DFT results

| Formula | System | Functional | Remark | Result |
|---|---|---|---|---|
| reaction of the OH⁻ anion with Si(OH)3–NHBH2 (model compound for SiBN) that cleaves the Si–N linkage in water | 3 additional explicit H₂O, etchant at 1 mol L⁻¹, associative reaction path | DLPNO-CCSD(T)/CBS//B3LYP-D4 plus ωB97M-V/SMD solvation | this method missed its lab check | Gibbs free energy of the reactant complex relative to the separated reactants at 25 °C -13.7 kJ/mol; first transition-state free energy referenced to the reactants at infinite separation (silicon–oxygen bond formation, 25 °C) 45.6 kJ/mol; relative Gibbs energy of the intermediate adduct (25 °C, separated reactants taken as zero) 11.9 kJ/mol; relative Gibbs energy of TS2 (Si-N cleavage and H transfer, 25 °C, separated reactants = 0) 55.0 kJ/mol; ΔG(separated reactants → product complex) at 25 °C -56.4 kJ/mol |
| non-polar orthorhombic (Pbcn) HfO2 with Y on 6.25% of the cation sites, compensating vacancies on 1.56% of the O sites and uncompensated vacancies on 1.56% of the O sites | no applied stress, one SQS realization with cell contents Hf30Y2O62 | PBEsol | not checked against measurements; an electronic state is unsure | energy relative to the polar orthorhombic Pca2_1 phase 85.7 meV per formula unit |